Computed values

r2SCAN+rVV10 gives a surface N atom (bonded to H and Si, and to Si of the adsorbate; donating an H bond to N; level with the adsorbate-free surface's top heavy atom) beside the adsorbed product of the step N-H* + SiHCl3 → N-SiHCl2* + HCl on β-Si3N4(0001) with 6.0 NH2 and 6.0 NH per nm² (coverage 0.67 per nm²) (remark: the product may have lower forms) a nitrogen–hydrogen bond length of 1.03 Å, a nitrogen–silicon bond length of 1.74 Å, a surface–adsorbate N–Si bond length of 1.67 Å and a H-to-acceptor separation in the H bond donated to nitrogen of 1.90 Å.
r2SCAN+rVV10 predicts that an N atom (in C8H25MoN4; bonded to H, 2 C and Mo) of reacted Mo(NMe2)4 (turned into C8H25MoN4 (with H from the slab, on O)) on amorphous SiO<sub>2</sub> surface with OH at an areal density of 4.1 nm⁻² (surface concentration Γ = 0.69 nm⁻²) (remark: one small patch, and a learned potential made the glass; the surface is metastable, as it has a lower form; other products may be lower) has a nitrogen–hydrogen bond length of 1.02 Å, a nitrogen–carbon bond length of 1.47 Å, a nitrogen–molybdenum bond length of 2.37 Å and a vertical distance above the highest heavy atom of the adsorbate-free surface of -0.1 Å.
r2SCAN+rVV10 gives an N atom (in C6H6N; bonded to H and C, and to Hf of the surface; accepting an H bond from O) of the adsorbed product of the step OH* + aniline → NHPh* + H2O on hydroxylated monoclinic HfO2(-111), with 2.3 terminal OH and 2.3 bridging OH per nm² (coverage 0.76 per nm²) (remark: the product may have lower forms) a nitrogen–hydrogen bond length of 1.01 Å, a nitrogen–carbon bond length of 1.39 Å, a distance from adsorbate N to the bonded surface Hf atom of 2.14 Å, a H···A contact length of the accepted hydrogen bond (D = O) of 2.30 Å and a vertical distance above the highest heavy atom of the adsorbate-free surface of 0.2 Å.
r2SCAN+rVV10 predicts that a surface N atom (bonded to H and 3 Ti, and to Ti of the adsorbate; 0.1 Å above the adsorbate-free surface's top heavy atom; one of 2 alike) beside the adsorbed product of the step N-H* + TiCl4 → N-TiCl3* + HCl on fully NH-covered TiN(111), with NH on the N sites that continue the bulk lattice (surface concentration Γ = 1.08 nm⁻²) (remark: an idealized termination; the product may have lower forms) has a nitrogen–hydrogen bond length of 1.02 Å, a shortest N-Ti bond distance of 2.06 Å, a maximum N–Ti bond length of 2.15 Å and a surface–adsorbate N–Ti bond length of 2.21 Å.